According to vdW-DF2, XeF2 adsorbed on bare W(110) (coverage 0.88 per nm², reacted: split into Xe (on W) and 2 × F (on W), 2 Xe-F bonds opened) has a shortest bond from adsorbate F to surface W of 2.18 Å. At the rev-vdW-DF2 level, HF adsorbed on bare WC(0001), ending in W (coverage 1.14 per nm², intact) shows a shortest bond from adsorbate F to surface W of 2.40 Å. At the rev-vdW-DF2 level, HF adsorbed on clean tetragonal W$_2$N(001) (β-Mo$_2$N type) (intact molecule, surface coverage 0.68 nm^-2) (remark: the surface is metastable, as it has a lower form; at best metastable, as a reacted form is lower in r2SCAN+rVV10) shows a shortest bond from adsorbate F to surface W of 2.35 Å.